Computed values

r2SCAN meta-GGA run on zinc telluride (space group F4̄3m), slip by 1/6[11-2] on (111), in the glide set, beside an intrinsic fault, as in twinning finished: modulus of the Burgers vector for this slip = 2.496 Å
harmonic transition-state theory on rev-vdW-DF2 run on dissociation of adsorbed CCHCHC into 2 adsorbed CHC on the Si-terminated NbSi₂(101̄2) surface (remark: this method missed its lab check on barriers) finished: log10 k_f(200 °C) in s⁻¹ = -2.5, log10 k_f(300 °C) in s⁻¹ = 0.3, log10 k_f(400 °C) in s⁻¹ = 2.3, log₁₀(k_−1/s⁻¹), reverse step, per site with θ = 1 for each reacting adsorbate, T = 300 °C = -0.3
ωB97M-V//ωB97X-D3(BJ) run on gaseous BCl2(AsH3), name: (arsine)dichloroboron finished: √⟨r²⟩ of the orbital emptied upon vertical ionization = 2.0 Å
rev-vdW-DF2//r2SCAN+rVV10 run on amorphous HfO₂ surface with a starting OH density of 6.7 nm⁻², of which 6.7 nm⁻² has been replaced by bromine, reaction OH(surface) + 1/2 Br2(g) → Br(surface) + 1/2 O2(g) + 1/2 H2(g), 1.20 nm² cell (remark: not checked against measurements; a rebuilt layer, which a real surface needn't reach; one patch of a glass that a learned potential made) finished: ΔE_r averaged over coverage from 0 to this value = 1.90 eV